Computed values

crystal & space group & system & theory & remark & result \\
\hline
diamond-cubic Ge & Fd$\bar{3}$m & V$_\text{Ge}$–H$_\text{i}$, most stable configuration of each charge state & r2SCAN & - & relaxation volume of the defect with charge -2, electron chemical potential at the VBM -9.5 Å^3; relaxation volume of the defect with charge -2, electron chemical potential at the CBM -24.4 Å^3; minimum dE_f/dε over defect orientations for biaxial tensile strain in the (001) plane, q = -2, E$_{F}$ at the VBM 35 meV/%; upper bound over defect orientations of the formation energy change per unit tensile biaxial strain in the (001) plane, charge -2, Fermi level at VBM 96 meV/%; dE_f/dε for uniaxial stress ∥ [110] (ε > 0 in tension, q = -2, E$_{F}$ = E$_{VBM}$, min. over orientations) 2 meV/%; maximum strain derivative of the defect formation energy over orientations, uniaxial tension along [110], charge state -2, Fermi level at the VBM 93 meV/% \\
GaSb & F$\bar{4}$3m & under hydrostatic tension & RPBE & - & hydrostatic tensile stress at a mean linear strain of 12% 5.87 GPa; hydrostatic tensile stress at a mean linear strain of 14% 5.94 GPa; hydrostatic tensile stress at a mean linear strain of 16% 5.89 GPa; hydrostatic tensile stress at a mean linear strain of 18% 5.75 GPa \\
a-InZnO (In:Zn = 1:2) & - & O atom (of a hydroxyl; neighbours In at 2.18 Å (which has 6 O), In at 2.19 Å (6 O); H at 0.967 Å; 0.97 Å from the defect) at an O vacancy holding two H (charge +2; as one H on metal and a hydroxyl; the missing O was bonded to 2 In and 2 Zn; nearest metals Zn at 1.9 Å, In at 2.4 Å, Zn at 2.7 Å, In at 2.7 Å and Zn at 3.1 Å) & r2SCAN ΔSCF & a learned potential made the glass; without the cell's charged background, about 0.2 eV higher per unit of positive charge & O 1s XPS binding energy shift vs. the mean over O atoms in the defect-free film 1.52 eV \\
YCoGe$_{2}$ & Cmcm & (010) single crystal, transport along [001], fully diffuse surface scattering (p = 0) & r2SCAN + a Boltzmann size-effect model & not checked against measurements; its bulk resistivity comes from a calculation that missed its lab check & square-wire resistivity at 295 K and 5 nm linewidth 26.1 μΩ·cm; square-wire resistivity at 295 K and 10 nm linewidth 20.2 μΩ·cm; square-wire resistivity at 295 K and 20 nm linewidth 17.1 μΩ·cm \\
adsorbate-free Mo(110) & - & one impact of a neutral 25 eV Kr atom, incidence: normal, impact parameters: 0.87 Å (first-layer Mo) and 0.84 Å (Mo, 2.1 Å deep), slab temperature: 0 K, depth origin: topmost host atom, positive downward & r2SCAN molecular dynamics & one trajectory, not a mean & projectile depth d(t = 1.3 fs) -4.25 angstrom; projectile depth d(t = 9.8 fs) -3.60 angstrom; projectile depth d(t = 18.4 fs) -2.95 angstrom; projectile depth d(t = 27 fs) -2.30 angstrom; projectile depth d(t = 36.1 fs) -1.66 angstrom; projectile depth d(t = 43 fs) -1.30 angstrom \\
hafnon (HfSiO$_{4}$) & - & diffusion of interstitial iron, path: the lowest for long-range travel along one line, charge 0 & DD-r2SCAN & not checked against measurements & activation energy for migration 0.35 eV; ΔV$_{m}$ (> 0 if the migration barrier rises under compression) 2.1 Å^3 \\
hexagonal La$_{2}$O$_{3}$ & - & Zr$_\text{La}$–O$_\text{i}$, charge 0, spin 1/2, about Cs symmetry, nucleus: La with 7 O at 2.37 to 2.72 Å, 2.42 Å from the atom with the most spin & HSE06 & this charge is never the stable one & spin density integrated over the atom's Voronoi cell 0.014 electrons; spin-up minus spin-down s occupation in the atom's PAW sphere 0.002 electrons; p-orbital spin population in the atom's PAW sphere 0.008 electrons; atomic d spin population ρ$_{d}$ (PAW sphere) 0.003 electrons; f-electron spin density integrated over the atomic PAW sphere 0.002 electrons \\
Cl-adsorbed β-Si$_{3}$N$_{4}$(10$\bar{1}$0) (4.5 atoms/nm² added to the pristine surface) & - & lateral cell area of 1.32 nm² & rev-vdW-DF2//r2SCAN+rVV10 & a rebuilt layer, which a real surface needn't reach & E$_{vac}$(modified) − E$_{vac}$(unmodified), each relative to the potential deep in the slab 0.14 eV \\
Hg_Al at the fcc Al Σ9 (221)[1$\bar{1}$0] symmetric tilt grain boundary & - & GB area per Hg atom 0.48 nm², pulled perpendicular to the GB at 0 K with Poisson contraction suppressed, GBs spaced 14 Å apart in a 80-site bicrystal of minimum transverse size 5.6 Å & r2SCAN & a rearranged structure's, as it gave way in part first, so it may depend much on the loading steps & mean lateral stress at maximum σ$_{n}$, tensile stresses positive 6.4 GPa; boundary-plane shear stress at maximum normal stress 0.1 GPa \\
clean rutile SnO$_{2}$(110) & - & ordered monolayer of the phosphonic acid C2H7O3P (R-PO(OH)2 → RPO3H* + H*, R = ethyl, H* on a surface anion) & BEEF-vdW on rev-vdW-DF2 geometries & not checked against measurements; sensitive to the slab's thickness; a small difference, which magnifies errors; at one density or more, not every molecule is bonded to the surface; at one density or more, a proton has passed between the heads, so the equation gives their average form & reaction energy per additional molecule as coverage goes from 3.11 to 4.66 nm⁻² (negative if favourable) -0.8 eV \\
Li/Al co-doped rocksalt ZnO with 25% Li and 25% Al on the cation sites & - & cell and ions relaxed to zero stress, single Zn$_{24}$Li$_{12}$Al$_{12}$O$_{48}$ SQS cell & LDA & the same calculation in r2SCAN+rVV10 missed its lab check & energy relative to the wurtzite phase -29.1 meV per formula unit \\
clean (100) facet of the cubic polymorph of TaN (distorted structure) & - & C atom (in C5H7O; bonded to 3 H and C; one of 2 alike) of reacted acetylacetone (enol) (split into C5H7O (on Ta) and OH (on Ta)), adsorbate coverage of 0.65 per nm² & r2SCAN ΔSCF on r2SCAN+rVV10 geometries & not checked against measurements; the thin slab distorts; the surface is metastable, as it has a lower form; the slab is probably too thin, so it may be 0.4 eV off; other products may be lower & core-level C 1s binding-energy shift (relative to C bonded to 3 H and C in gaseous Hacac, a mean over 2 such atoms, after adding the adsorbate-free surface's work function) -2.97 eV; initial-state part of the C 1s shift (relative to C bonded to 3 H and C in gaseous Hacac, a mean over 2 such atoms, after adding the adsorbate-free surface's work function) -0.36 eV; final-state (screening) part of the C 1s shift (relative to C bonded to 3 H and C in gaseous Hacac, a mean over 2 such atoms, after adding the adsorbate-free surface's work function) -2.61 eV \\